Simulation summary

1. monoclinic Sb2AsPF (space group #12), (001) biaxial strain, ε = +2%: PBE+D3(BJ) distance from As to its farthest first-shell neighbor 2.732 Å, lattice strain Δd/d_0 of the (001) planes -1.452 %
2. orthorhombic TlInAsBr (space group #69), (100) biaxial strain, ε = -2%: DFT (PBEsol) distance from As to its farthest first-shell neighbor 2.653 Å, lattice strain Δd/d_0 of the (100) planes 1.339 %
3. monoclinic In2GaAs2Sb (space group #8), (100) biaxial strain, ε = +0.8%: DFT (r2SCAN) distance from As to its farthest first-shell neighbor 2.665 Å, lattice strain Δd/d_0 of the (100) planes -0.475 %
4. Tl3AsSe2S (space group Cm), +2.25% biaxial strain in the (001) plane: DFT (PBEsol) distance from As to its farthest first-shell neighbor 2.427 Å, lattice strain Δd/d_0 of the (001) planes -2.277 %
5. orthorhombic In3Ga2P3As2 (space group #44), (010) biaxial strain, ε = +1.5%: DFT (LDA) distance from As to its farthest first-shell neighbor 2.601 Å, lattice strain Δd/d_0 of the (010) planes -0.934 %
6. orthorhombic In7GaP4As4 (space group #25), (001) biaxial strain, ε = +1.6%: DFT (PBE) distance from As to its farthest first-shell neighbor 2.683 Å, lattice strain Δd/d_0 of the (001) planes -1.766 %
7. monoclinic iron arsenic sulfide (FeAsS) (space group #14), (100) biaxial strain, ε = -1%: DFT (LDA) distance from As to its farthest first-shell neighbor 2.365 Å, lattice strain Δd/d_0 of the (100) planes 0.366 %
8. orthorhombic GaAl5As6 (space group #25), uniaxial [010] strain of -1%: DFT (PBEsol) distance from As to its farthest first-shell neighbor 2.458 Å, mean strain normal to the load axis 0.253 %
9. Ga2PAs (space group Cm), +3% biaxial strain in the (001) plane: DFT (PBE) distance from As to its farthest first-shell neighbor 2.529 Å, lattice strain Δd/d_0 of the (001) planes -1.924 %
10. InAlPAs (space group Pmm2), -1% uniaxial strain along [100]: DFT (PBEsol) distance from As to its farthest first-shell neighbor 2.596 Å, mean strain normal to the load axis 0.276 %
11. Ca3In2As4 (space group Pnnm): DFT (PBEsol) distance from As to its farthest first-shell neighbor 3.304 Å
12. monoclinic Ga4PAsSb2 (space group #8), (001) biaxial strain, ε = +0.8%: DFT (PBEsol) distance from As to its farthest first-shell neighbor 2.486 Å, lattice strain Δd/d_0 of the (001) planes -0.588 %